Calculated properties

| formula | symmetry | system | method | result | measured |
|---|---|---|---|---|---|
| Pd | Fm-3m | at 10 GPa | PBE | electronic density of states near the Fermi level (within about 0.2 eV) 2.118 states/eV per atom; ⟨vF⟩ 2.935 10⁵ m/s; direction-averaged Drude plasma frequency 7.422 eV; (ρλ)_avg over directions 4.150 10⁻¹⁶ Ω m² | Pd (Fm-3m) at ambient pressure: plasma energy = 5.5 eV |
| CrFeO4 | - | isolated sheet, +1.5% uniaxial strain in its plane, at right angles to a shortest lattice vector | PBEsol | electronic density of states near the Fermi level (within about 0.2 eV) 1.017 states/eV per atom; spin polarization around the Fermi energy -18.34 %; largest local spin magnetic moment μ_spin 1.946 μB; total energy per atom referenced to zero strain 1.144 meV/atom; 2D uniaxial stress σ (positive in tension) 1.515 N/m | - |
| PtSeTe | - | isolated sheet, +1% biaxial strain in its plane | LDA (VWN) | electronic density of states near the Fermi level (within about 0.2 eV) 0.309 states/eV per atom | - |
| Si2CGe | P3m1 | - | GFN1-xTB (tight binding) | electronic density of states near the Fermi level (within about 0.2 eV) 0.071 states/eV per atom | - |